AlAgAu14 (space group P4/mmm, #123), neutral antisite aluminum on the gold sublattice (site 3 of 5), 32-atom cell | v2-sregTM | D(E) averaged from about 0.4 eV below to about 0.4 eV above EF 0.307 states/eV per atom
AuMgBaSi2 (space group F222, #22) | DFT (PBEsol) (remark: doubtful: it relaxed to a cell whose proportions differ from the given one's by over 8%) | D(E) averaged from about 0.4 eV below to about 0.4 eV above EF 0.287 states/eV per atom
ordered Sn0.5Ge0.4Si0.1 (space group Cm, #8), neutral tin vacancy (site 1 of 5), 30-atom cell | r2SCAN meta-GGA | D(E) averaged from about 0.4 eV below to about 0.4 eV above EF 0.219 states/eV per atom
Nb3Au (space group Pm-3n) | DFT (PBEsol) | D(E) averaged from about 0.4 eV below to about 0.4 eV above EF 1.162 states/eV per atom
Au5Hf (space group C2/m, #12) | HSEsol | D(E) averaged from about 0.4 eV below to about 0.4 eV above EF 0.346 states/eV per atom
Ta2Pd (space group Fmmm), neutral Ta-on-Pd antisite, 27-atom cell | rev-vdW-DF2 | D(E) averaged from about 0.4 eV below to about 0.4 eV above EF 0.834 states/eV per atom
Ir3RhSi4 (space group Pm), In substituting for Si (site 3 of 4), 1 in 16 | HSE06 hybrid DFT | D(E) averaged from about 0.4 eV below to about 0.4 eV above EF 0.204 states/eV per atom
NbTa2Hf3C6 (space group P3m1, #156), zirconium dopant on a hafnium site (site 2 of 3), 1 in 9 | HSEsol | D(E) averaged from about 0.4 eV below to about 0.4 eV above EF 0.202 states/eV per atom
Ga4CuAu3Sr2 (space group C222, #21), neutral gold vacancy (4-fold site), 30-atom cell | r2SCAN meta-GGA | D(E) averaged from about 0.4 eV below to about 0.4 eV above EF 0.425 states/eV per atom
Al3Cu2Ir2Ru3 (space group P-1, #2), neutral iridium vacancy, 30-atom cell | r2SCAN+SOC | D(E) averaged from about 0.4 eV below to about 0.4 eV above EF 0.838 states/eV per atom
Al3CuRu (space group I4mm, #107), neutral antisite ruthenium on the copper sublattice, 25-atom cell | MS-B86bl | D(E) averaged from about 0.4 eV below to about 0.4 eV above EF 0.214 states/eV per atom
Hf3CP (space group Cmcm) | HSE12s | D(E) averaged from about 0.4 eV below to about 0.4 eV above EF 0.302 states/eV per atom